DFT results

With SevenNet-0+D3(BJ) (machine-learned potential), we obtain for F substituting for O (site 3 of 3) in Rb2LiAsO4 (Cmc21) (1 in 24) a ΔE_sub of -0.14 eV.
With HSE06, we obtain for the (100) facet of RhLaSiN (P4/nmm) (5.9 Å thick) (remark: doubtful: it includes the strain energy of another functional's geometry) a surface energy σ of 1.72 J/m2.
Calculations on the (101) facet of Al3NiRu2 (P4/mmm) (8.4 Å thick) with WC yield a work function Φ of 3.85 eV.
With LDA, we obtain for a nanosheet of PdSe6I2 (P-1) (layer count 3) a valence band maximum below the vacuum level of 5.55 eV.